First-principles data

Cd<sub>2</sub>AsCl [P3m1], (0001) plane strained biaxially by +1.2% | GGA-PBE | lowest optical phonon at the zone centre (negative if imaginary) 28.64 cm⁻¹
tantalum niobium nitride (Ta<sub>2</sub>NbN<sub>3</sub>) [P-3m1] | PET-OMat-S (machine-learned potential) | lowest optical phonon at the zone centre (negative if imaginary) 68.68 cm⁻¹
SnGeC<sub>6</sub> [P-42m] | GGA-PBE | lowest optical phonon at the zone centre (negative if imaginary) 205.4 cm⁻¹
YbMg<sub>2</sub>SbBi [P3m1], uniaxially strained by -2.25% along [0001], zero transverse strain | SevenNet-l3i5 (machine-learned potential) | lowest optical phonon at the zone centre (negative if imaginary) 53.27 cm⁻¹